First-principles data

| Crystal | Space group | Case | Functional | Remark | Result |
|---|---|---|---|---|---|
| 3R-MoS2 | R3m | As on Mo's site | r²SCAN+rVV10 with HSE06 band edges | a charge may not be stable; this method missed its lab check | (−/2−) double acceptor level above the valence band 1.36 eV; (−/2−) double acceptor level below the conduction band 0.06 eV |
| wet-etch step in which HF in water breaks the Si-H bond of Si(OH)F2-H | - | 1 M etchant, 3 more waters treated explicitly, associative channel | LC-ωPBE-D3(BJ)/SMD//B3LYP-D4 | this method missed its lab check | ΔG of the reactant complex vs. separated reactants (25 °C) 19.9 kJ/mol; relative Gibbs energy of TS1 (Si-F bond forming and H transfer, 25 °C, separated reactants taken as zero) 33.1 kJ/mol; Gibbs free energy change for forming the intermediate adduct from the separated reactants at 25 °C 16.1 kJ/mol; TS2 free energy referenced to the infinitely separated reactants (Si–H bond rupture and 2-fold H transfer, 25 °C) 66.0 kJ/mol; relative free energy of the product complex (PC) at 25 °C, with the sum of the isolated reactants set to zero -63.3 kJ/mol |
| InGaZnO4 with an amorphous structure | - | O atom (bonded to 2 In and 2 Zn; 3.15 Å from the defect) at an O vacancy (charge +2; the missing O was bonded to 3 In and 1 Zn; nearest metals In at 2.2 Å, In at 2.4 Å, Zn at 2.5 Å, In at 2.5 Å and Zn at 3.1 Å) | r²SCAN | such values missed their lab check; a learned potential made the glass; the sign means little, as η is near 1 | C_Q(¹⁷O) 3.71 MHz; electric field gradient asymmetry parameter 0.95 |
| monoclinic hafnium oxide | - | Sc on the Hf site (Sc_Hf), spin-polarized, total moment 2 μB at charge state +1 and 1 μB at charge state 0 | HSE06 | the same atoms are lower as another defect; the host itself traps this carrier about as well | (+/0) donor level above the valence band 0.29 eV; (+/0) donor level below the conduction band 5.43 eV |
| an antiparallel bilayer of SnS2 on HfS2 midway between AbC AcB and AbC BaC stacking | - | sites lettered from the bottom, anions in capitals, strained to a common lattice | LDA | not checked against measurements | ΔE vs. AbC AcB stacking 22.63 meV per unit cell; interlayer distance between facing atomic planes 2.968 Å; electrostatic potential offset between vacuum plateaus (top minus bottom) 9.5 mV |
| Si(110), with one H on each top Si atom | - | Si2H6 adsorbed, 1.25 nm² cell, gas at 10 Pa | transition-state theory on ωB97M-V//r²SCAN+rVV10 | not checked against measurements | log10 of the fractional coverage of physisorbed or chemisorbed intact molecules in equilibrium with the gas at 250 °C, not counting reactions -8.5 |
| dissociative ionization of gaseous PdBr by electron impact to form Pd⁺ + Br + 2 e⁻ | - | - | ωB97M-V//ωB97X-D3(BJ) | not checked against measurements; includes a large, rough spin-orbit shift | Eth (thermochemical, 0 K) 10.55 eV |
| formation of the Ta(SiH3)Cl3⁺/Cl⁻ ion pair in electron collisions with free Ta(SiH3)Cl4 molecules | - | - | ωB97M-V//ωB97X-D3(BJ) | not checked against measurements | Eth (thermochemical, 0 K) 7.40 eV |
| amorphous In-Ga-O with In:Ga = 3:1 | - | O atom (neighbours Ga at 1.82 Å (which has 4 O), In at 2.06 Å (5 O), In at 2.22 Å (6 O)), pristine, quenched model 4, 1 eV broadening, energies calibrated against the measured ZnO peak | r²SCAN with a full core hole | such values missed their lab check; a learned potential made the glass | X-ray absorption onset E_onset at the O K edge (0.25 Mb criterion) 531.90 eV; centre of gravity of the oxygen K-edge X-ray absorption spectrum over 528–548 eV 538.61 eV; energy of the 1st of 5 peaks in the oxygen K-edge X-ray absorption spectrum 533.9 eV; energy position of oxygen K-edge XANES peak 2 of 5 536.3 eV; O K-edge XANES peak position (peak 3 of 5) 538.4 eV; E_peak (O K-edge XAS, peak 4 of 5) 541.8 eV |
| e + ICl2 → Cl + ICl+ + 2e (dissociative ionization, gas phase) | - | - | CCSD(T)//ωB97X-D3(BJ) | not checked against measurements | Eth (thermochemical, 0 K) 10.75 eV |
| clean ruthenium (0001) surface | - | reaction HfCl4 → HfCl3* + Cl* at a full inhibitor layer of pivalic acid (bound by tBuCOOH → C5H9O2* + ½ H2; 3.8 per nm²), 1.57 nm² supercell, gas pressure 10 Pa | transition-state theory on rev-vdW-DF2//r²SCAN+rVV10 | not checked against measurements; from a constrained structure, not a true saddle; the top may be a constrained point on the way into the layer; with estimated vibrations | log10 of the net turnover frequency in s⁻¹ at 150 °C, neglecting competing reactions -1.2; log10 of the net turnover frequency in s⁻¹ at 250 °C, neglecting competing reactions -1.5; log10 of the net turnover frequency in s⁻¹ at 350 °C, neglecting competing reactions -3.1 |
| amorphous Si3N4 surface with 4.3 NH2 nm⁻² and 4.3 NH nm⁻² | - | reaction N-H* + Si(nPr)(OMe)3 → N-Si(nPr)(OMe)2* + MeOH (Si(nPr)(OMe)3 = trimethoxy(propyl)silane), 1.16 nm² supercell, gas pressure 10 Pa | transition-state theory on HSE06-D3(BJ)//r²SCAN+rVV10 | not checked against measurements; its edge-sharing tetrahedra may be unusually reactive; one patch of a glass that a learned potential made; the slab has a lower form | Ea for desorption of the gaseous product (Arrhenius, 250 °C) 0.39 eV; log10 of the desorption rate constant of the gaseous product in s⁻¹ at 250 °C 11.7 |
| 25 cation% B-doped layered hexagonal AlN (buckling suppressed, dopants filling complete columns parallel to c) | - | fully relaxed Al36B12N48 supercell | r²SCAN+rVV10 | not checked against measurements | total energy difference with respect to the wurtzite phase 467.4 meV per formula unit |
| gaseous SnO2 | - | name: tin dioxide | binary-encounter-Bethe (BEB) theory on Hartree-Fock orbitals with an ωB97M-V threshold | not checked against measurements | energy of the electron-impact ionisation cross-section maximum 81 eV |
| gas-phase dissociative ionization e⁻ + GeMe2(NMe2) → GeMe2 + NMe2⁺ + 2 e⁻ | - | - | B2GP-PLYP-D3(BJ)//ωB97X-D3(BJ) | not checked against measurements; a structure keeps a stray imaginary mode; a ground state's spin is unsure; the ion is taken intact, though it has a lower isomer | Eth (thermochemical, 0 K) 10.90 eV |
| Pd | Fm-3m | slip by 1/6[11-2] on (111), under 3% compressive strain along the plane's normal, counting the work against that constant stress | r²SCAN | not checked against measurements | unstable stacking energy, atoms relaxed only perpendicular to the fault plane 307 mJ/m²; position of the unstable stacking fault as a fraction of the slip vector (normal relaxation only) 0.6; maximum restoring stress, relaxation along the plane normal only 5.17 GPa; γ-surface energy at the full slip vector, atoms relaxed only perpendicular to the slip plane 203 mJ/m² |
| the gas-phase dissociation Ti(NH2)4 → Ti(NH2)3 + NH2 | - | - | CCSD(T)//ωB97X-D3(BJ) | not checked against measurements | BDE(0 K) 3.80 eV |
| zb-GaN:La with La on 25% of cation sites | - | stress-free, Ga36La12N48 SQS supercell, one configuration | r²SCAN+rVV10 | - | Ga effective coordination number 3.9; mean bond distance of Ga to its bonded neighbours 1.974 Å; La effective coordination number 4.0; mean bond distance of La to its bonded neighbours 2.357 Å; N effective coordination number 3.3; mean bond distance of N to its bonded neighbours 1.995 Å |
| H3PO4-facilitated splitting of the Si(OH)3-OB(OH)2 cluster (borosilicate glass model) at its Si-O linkage by a water molecule in aqueous medium | - | 1 M etchant, 3 more waters treated explicitly, associative channel | PBE0-D3(BJ)/SMD//B3LYP-D4 | this method missed its lab check | relative free energy of the product complex (PC) at 25 °C, with the sum of the isolated reactants set to zero 16.5 kJ/mol |
| amorphous In-Zn-O with In:Zn = 2:1 | - | Zn atom (bonded to 4 O; 3.04 Å from the defect) at an O vacancy holding one H (charge +1; as H on metal; the missing O was bonded to 2 In and 2 Zn; nearest metals In at 2.1 Å, Zn at 2.2 Å, Zn at 2.6 Å, In at 2.6 Å and Zn at 3.3 Å) | LAK on r²SCAN geometries | such values missed their lab check; a learned potential made the glass; the sign means little, as η is near 1 | ⁶⁷Zn quadrupolar coupling constant C_Q 23.2 MHz |
| (111) surface of cubic bixbyite In2O3, initially clean, following adsorption of 6.8 HCl nm⁻² | - | 1.78 nm² supercell | r²SCAN+rVV10 | a rebuilt layer, which a real surface needn't reach; from a provisional projection | bond-averaged Cl-In ICOHP for added Cl atoms with In coordination number 1 -4.98 eV; ⟨ICOBI⟩(Cl–In), added Cl, CN_In = 1 0.71 |
| additional Cu atom in organosilicate glass (SiCOH) containing one CH3 group for every three Si | - | charge -1 e, most stable site in each amorphous cell, cell-averaged | r²SCAN | this method missed its lab check; the glass is a bond-switching model | first-neighbour distance of the Cu atom 1.65 Å |
| aqueous protolytic equilibrium [Pd(NH2OH)(H2O)3]²⁺ ⇄ [Pd(NH2OH)(OH)(H2O)2]⁺ + H⁺ | - | ligand, in any protonation state: hydroxylamine | PBE0-D3(BJ)/SMD//B3LYP-D4 with 12 explicit outer waters | the same calculation in ωB97M-V/SMD missed its lab check; the method's mean absolute error on like measurements is 2.2 log units; a structure keeps a stray imaginary mode | negative base-10 logarithm of the acid dissociation constant at 25 °C 2.2 |
| single ruthenium atom substituted into the copper lattice 3.7 Å beneath the (110) face | - | - | RPBE on rescaled rev-vdW-DF2 geometries | the same calculation in rev-vdW-DF2 missed its lab check on pure metals | energy to replace one copper atom with ruthenium using the elemental solids as reservoirs 0.90 eV |